According to vdW-DF-cx, a neutral O vacancy (site 2 of 4) in CdO₇Zn₆ (space group C2, monoclinic) (28-atom cell, from the pure elements) (remark: doubtful: it includes the strain energy of another functional's geometry) has an E_f of 4.44 eV.
According to optB88-vdW, Al₂C₂TaTi₃(112̄0) (space group P3m1, trigonal) (6.1 Å film) (remark: doubtful: it includes the strain energy of another functional's geometry) has a surface energy σ of 2.68 J/m².
According to rVV10, an Al substitutional on Sn (site 4 of 7) in MgO₈Sn₇ (space group I4mm, tetragonal) (1 in 14) (remark: doubtful) has a substitutional energy of -1.10 eV.
According to DFT-HSE06, a (110)-oriented film of NbSiTa (about 9 Å thick ({112} on the underlying tetragonal axes)) has a vacuum work function of 3.93 eV.
At the DFT-HSE06 level, AlCoIrMg(1 1 0) (space group F4̄3m, cubic) (16.8 Å film) (remark: doubtful) shows a vacuum work function of 4.21 eV.
At the PET-MAD-S 1.6 (machine-learned potential) level, a C substitutional on S (site 2 of 2) in As₂PS₃Y₆ (space group P1̄, triclinic) (1 in 9) shows a substitutional energy of 3.33 eV.
At the DFT-PBEsol level, neutral antisite La on the Cu sublattice in CuLaO₃ (space group R3̄c, rhombohedral) (40-atom cell) shows a N(E) within ~0.4 eV of EF of 0.223 states/eV per atom.
At the DFT-r2SCAN level, Cu2SiSSe2 (space group Cmc21) shows an E_form of -0.41 eV/atom.
At the MACE-MPA-0 (machine-learned potential) level, O₄SbSc (space group Cmmm, orthorhombic) shows a bulk elastic modulus of 161 GPa.
According to DFT-PBEsol, GaMg₂MnN₄(0 1 0) (space group Pmn2₁, orthorhombic) (11.4 Å film) has a vacuum work function of 3.17 eV.
At the PBEsol+D3(BJ) level, BBrCl₄La₄(1 0 0) (space group C2/m, monoclinic) (8.6 Å film) shows a N(E) within ~0.2 eV of EF of 0.470 states/eV per atom.
According to DFT-HSE06, Ga substituting for Ge in Li2SnGeS4 (space group Cm) (1 in 4) has a calculated largest gap near EF of 2.270 eV and a calculated HOMO-LUMO gap of 0.000 eV.
At the DFT-r2SCAN level, AgAu₂ (space group Cmcm, orthorhombic) shows a N(E) within ~0.4 eV of EF of 0.262 states/eV per atom.
At the DFT-r2SCAN level, a Ge substitutional on As in AsGa (space group P4₂/mnm, tetragonal) (1 in 16) shows a calculated largest gap near EF of 0.863 eV and a calculated HOMO-LUMO gap of 0.000 eV. Experiment gives undoped AsGa (F-43m) a band gap of 1.43 eV (bulk).
At the DFT-r2SCAN level, a neutral La vacancy in BiLaY (space group P4/nmm, tetragonal) (24-atom cell, from the pure elements) shows an E_f of 2.61 eV.
At the rVV10 level, a sheet of Bi2Sb4S4Te5 (space group Cm) (1 layer) shows a cleavage energy of 0.39 J/m².
At the PBEsol+SOC level, scheelite-type O₄VY shows a calculated largest gap near EF of 2.887 eV and a calculated HOMO-LUMO gap of 2.887 eV. Measurements on O4VY (I41/amd) find a band gap of 3.8 eV.
At the DFT-PBEsol level, Ga₂InMg₉ (space group P4/mmm, tetragonal) shows a N(E) within ~0.4 eV of EF of 0.395 states/eV per atom.
At the DFT-r2SCAN level, La12AgAu2Zn6Al3 (space group C2) shows a N(E) within ~0.4 eV of EF of 0.839 states/eV per atom and an E_mix (ref. La₄AgZn₂Al and La₄AuZn₂Al, both C2/m) of -0.978 meV per atom.
At the OFR2 level, a neutral Al vacancy (site 1 of 2) in ordered Sc₀.₂₅Al₀.₇₅N (space group Amm2, orthorhombic) (64-atom cell) shows a cell spin magnetic moment of 3 μB and a largest atomic spin magnetic moment of 0.561 μB.
According to MACE-MPA-0 (machine-learned potential), a neutral Ru-on-Pt antisite (site 1 of 2) in Mo3RuIrPt (space group Amm2) (36-atom cell, from the pure elements) has an E_f of 0.43 eV.
According to MACE-MPA-0 (machine-learned potential), a neutral Ti vacancy (site 3 of 3) in W3Ti5Si8 (space group Pmm2) (32-atom cell, from the pure elements) has an E_f of 2.34 eV.
According to r2SCAN+rVV10, a Pb substitutional on In (14-fold site) in Cu₂In₂Pd₂TiZr (space group P4̄m2, tetragonal) (1 in 8) has a N(E) within ~0.4 eV of EF of 0.389 states/eV per atom.
At the DFT (LDA) level, a P substitutional on Se (site 2 of 5) in Cd₇Se₅Te₃Zn (space group Pm, monoclinic) (1 in 10) (remark: doubtful: the moment doesn't fit the electron count, so bands are partly filled on this k-mesh) shows a calculated HOMO-LUMO gap of 0.000 eV.